Simulation summary

## cubic La2O3 (Ia-3), interstitial Ta
r²SCAN with HSE06 band edges results
remark: a lower state may be missing; spin-orbit coupling matters here, and is left out; less sure for a partly filled d or f shell; r2SCAN misplaces the host's 4f levels; a charge may not be stable; the host's gap may be too narrow
ε(-1/0) − Ev: 4.38 eV
Ec − ε(-1/0): 0.55 eV

## pristine Mo(110), O atom (bonded to C and Hf) of intact adsorbed Hf(OEt)4, coverage 0.65 per nm²
PBEsol ΔSCF on r²SCAN+rVV10 geometries results
remark: its lab check passed, but had no case like this
O 1s core-level binding energy (CLBE, Fermi-level reference, aligned to one measured peak): 531.48 eV

## non-crystalline Hf₂Si₂O₅N₂, reaction Hf-O + HBr → Hf-Br + H-O of one molecule with one Hf-O bond, at one 2.02 Å bond picked for a low transition state, with the attacked Hf bonded to 3 O and 2 N, and the leaving O to 1 Si and 1 Hf at an angle of 104° to the bond
r²SCAN on r²SCAN+rVV10 geometries results
remark: not checked against measurements; a learned potential made the glass; the search is unsure in glasses with a metal
ΔE(free molecule + empty glass → pre-reaction complex): 0.85 eV

## non-crystalline Ga-Zn oxide of metal composition Ga:Zn = 5:1, O atom (neighbours Ga at 1.82 Å (which has 4 O), Zn at 1.91 Å (4 O), Ga at 1.92 Å (5 O)), defect-free, quenched sample 4
DFT (r2SCAN) results
remark: not checked against measurements; a learned potential made the glass
O 1s binding energy shift in the initial-state approximation, relative to the O mean in the pristine film: -0.43 eV